Computed values

Within DFT-r2SCAN, the (110) surface of Ta8Ru [I4/mmm] (6.9 Å film) is found to have a mean nearest-neighbor separation of 2.761 angstrom, a slab thickness between the outermost nuclei of 4.527 angstrom and a shortest nearest-neighbor distance of 2.712 angstrom. Within MACE-MPA-0 (machine-learned potential), a neutral Zn-on-Pd antisite in PdZn3 [I4/mmm] (36-atom cell, Zn-rich) is found to have a formation energy E_f of 0.08 eV. Within DFT-PBEsol, O4Pb3Sr [Cmmm] is found to have a Θ_D (elastic) of 279.6 K. Within DFT-r2SCAN, InOY3 [Pm-3m] is found to have a cell parameter a of 4.771 angstrom.